## CrRaS₂(001) surface (P4/nmm, #129), 9.1 Å film
DFT-PBEsol results
E_surf: 0.32 J/m2

## Pr2Pt2In, (100) film, about 8 Å thick, with La for the outermost Pr
DFT-PBEsol results
theoretical band-gap energy: 0.00 eV

## Pd₆SnTe₂ (Cm, #8), Ga atom occupying a Sn lattice site, 1 in 4
DFT-PBEsol results
substitutional energy: 0.08 eV

## Zr4N5 (I4/m)
DFT-HSE06 results
theoretical band-gap energy: 0.00 eV